{"formula": "In3Ga3Sb2P4", "sg": "Cm", "case": "+1.6% biaxial strain in the (001) plane, other dimensions held", "xc": "r²SCAN", "remark": "without LO-TO splitting", "highest phonon wavenumber at q = 0 (without LO–TO splitting) [cm^-1]": 330}
{"formula": "Hg2CdS3", "sg": "Imm2", "case": "on the lattice of MgHg2S3", "xc": "r²SCAN", "mean NN distance [angstrom]": 2.518, "mean bond length between the Cd site and its 4 nearest neighbours [angstrom]": 2.511}
{"formula": "AuCsBr6", "sg": "R-3", "xc": "r²SCAN+D3(BJ)-ATM", "ΔH_f [eV per atom]": -0.75}
{"formula": "calcite-type CdCO3", "case": "at 4.5 GPa", "xc": "r²SCAN", "elastic constant C33 [GPa]": 120.5, "elastic constant C44 [GPa]": 43.07, "ν_VRH": 0.364, "polycrystalline longitudinal sound velocity [km/s]": 5.898, "speed of sound (shear waves, polycrystal) [km/s]": 2.730, "Debye temperature from elastic constants [K]": 410.2}
{"formula": "Rb3CsS2", "sg": "P-4m2", "xc": "PBEsol", "calculated E_g [eV]": 1.89}
{"formula": "SrSnO3", "sg": "Cmcm", "case": "+1.6% uniaxial strain along [100], other dimensions held", "xc": "r²SCAN", "min. optical phonon freq. at Γ (imag. as negative) [cm^-1]": 91.45, "relative permittivity ε_r (electronic contribution, averaged over directions)": 3.979, "n_avg (long-wavelength limit, mean over directions)": 1.995}
{"formula": "IrNbTaTi", "sg": "F-43m", "case": "-0.5% biaxial strain in the (001) plane", "xc": "PET-MAD-S 1.6 (machine-learned potential)", "strain energy [meV per atom]": 0.780, "⟨σ_∥⟩ (tension positive) [GPa]": -1.499}
{"formula": "SnBaLi2Te2Se2", "sg": "Fmm2", "xc": "PET-OMat-S (machine-learned potential)", "shear modulus (VRH average) [GPa]": 12.08, "Young's modulus E in the Hill approximation [GPa]": 31.24, "ν_VRH": 0.293, "polycrystalline longitudinal sound velocity [km/s]": 3.011, "speed of sound (shear waves, polycrystal) [km/s]": 1.628, "Debye temperature from elastic constants [K]": 172.0}
{"formula": "SnSi5", "sg": "I-4m2", "case": "on the lattice of GeSi5", "xc": "r²SCAN", "mean NN distance [angstrom]": 2.343, "mean bond length between the Sn site and its 4 nearest neighbours [angstrom]": 2.485}
{"formula": "ZnNiPdSr", "sg": "R3m", "xc": "PBEsol", "elastic constant C13 [GPa]": 18.39, "elastic constant C33 [GPa]": 91.82, "elastic constant C44 [GPa]": 7.56, "unscreened plasma energy averaged over polarisation directions [eV]": 4.546, "in-plane Drude plasma frequency [eV]": 5.096, "ħω_p,c [eV]": 3.169}
{"formula": "AlRu2Mn", "sg": "R-3m", "xc": "HSE06", "calculated E_g [eV]": 0.00}
{"formula": "HgCuAgSiTe4", "sg": "I-4", "xc": "PET-OMat-S (machine-learned potential)", "mean atomic volume [Å³/atom]": 30.5}
{"formula": "MAX-phase Nb2GeC", "xc": "PBEsol", "min. optical phonon freq. at Γ (imag. as negative) [cm^-1]": 101.9}
{"formula": "Pb2KRbS3", "sg": "Cm", "xc": "WC", "mean atomic volume [Å³/atom]": 32.7}
{"formula": "Sc2Ga", "sg": "I4/mmm", "xc": "r²SCAN", "mean atomic volume [Å³/atom]": 20.8}
{"formula": "Rb2BeO2", "sg": "Ibam", "xc": "PBEsol", "effective mass of electrons [m_0]": 0.43}